| Compound | Space group | Case | Functional | Remark | Substitution energy [eV] |
|---|---|---|---|---|---|
| chalcopyrite silver gallium telluride | - | substitutional Lu on the Ag site (LuAg), 1-in-8 replacement | HSE06 | doubtful | 0.16 |
| Al$_{5}$GaAs$_{5}$Sb | P3m1 | substitutional Te on the Sb site (TeSb), 1-in-4 replacement | HSE06 | doubtful: it includes the strain energy of another functional's geometry | 0.44 |
| SnCd$_{2}$Pb$_{4}$Te$_{7}$ | Cm | substitutional Ag on the Pb site (AgPb) (site 2 of 4), 1-in-12 replacement | PBEsol | - | 1.05 |
| In$_{3}$NPAs | Cm | substitutional O on the P site (OP) (site 1 of 2), 1-in-6 replacement | MACE-MPA-0 (machine-learned potential) | - | -1.82 |
| super-Cmcm indium antimonide | - | substitutional Ti on the In site (TiIn) (site 1 of 2), 1-in-12 replacement | WC | doubtful: it includes the strain energy of another functional's geometry | 0.28 |
| Ga$_{3}$Sc$_{10}$As$_{3}$ | P-62m | substitutional Ge on the Ga site (GeGa), 1-in-6 replacement | PBEsol | - | -0.90 |
| C54 TiSi2 | Fddd | Mg substituting for Si, 1 in 24 | HSE06 | - | 1.78 |
| ZnAl2O4 spinel | Fd-3m | Pd substituting for Al, 1 in 8 | r²SCAN | - | 7.78 |
| Bi2Si2O7 | C2/m | Sn substituting for Si, 1 in 6 | LDA | doubtful: it includes the strain energy of another functional's geometry | 4.98 |
| Nb4AlSiC2 | P-6m2 | In substituting for Si, 1 in 4 | r²SCAN | - | 1.12 |
| AgInTe2 | I-42d | P substituting for Te, 1 in 16 | r2SCAN+SOC | doubtful: it includes the strain energy of another functional's geometry | 1.08 |
| Pt$_{4}$S$_{3}$Te$_{5}$ | P3m1 | substitutional Br on the Te site (BrTe) (site 2 of 5), 1-in-20 replacement | PET-OMat-S (machine-learned potential) | doubtful: it includes the strain energy of another functional's geometry | 0.58 |